Calculations on wurtzite Al0.67Sc0.33N with Mg on 8.33% of the cation sites and Si on 8.33% of the cation sites (stress-free, one quasi-random Al24Sc16Si4Mg4N48 cell) with LDA yield a static k value perpendicular to the c-axis at fixed strain of 9.98 and a static relative permittivity εr along c at constant strain of 14.56.